{"formula": "ScInN2", "sg": "R-3m", "case": "+2.4% (0001) biaxial strain", "xc": "GGA-PBEsol", "remark": "without LO-TO splitting", "highest phonon wavenumber at q = 0 (without LO–TO splitting) [cm⁻¹]": 551}
{"formula": "SrN2", "sg": "I4/mmm", "case": "keeping the CaN2 lattice", "xc": "RPBE", "DOS near E_F (about ±0.2 eV) [states/eV per atom]": 0.466, "mean Fermi velocity ⟨v_F⟩ [10⁵ m/s]": 5.576}
{"formula": "Cu2ReMoO6", "sg": "R-3", "xc": "GGA-PBE", "DOS near E_F (about ±0.2 eV) [states/eV per atom]": 0.557}
{"formula": "In5AsSb4", "sg": "Imm2", "xc": "SevenNet-0+D3(BJ) (machine-learned potential)", "ΔH_f [eV per atom]": -0.1}